Simulation summary

| Crystal | System | Theory | Remark | Adsorbate charge state from Bader charge analysis (net charge, electron gain negative) [e] | Change in vacuum level on adsorption [eV] |
|---|---|---|---|---|---|
| HBr on OH-terminated 4H-SiC(0001), all top-layer Si dangling bonds capped by OH | coverage 1.02 per nm², intact | r2SCAN+rVV10 | an idealized termination | -0.03 | 0.50 |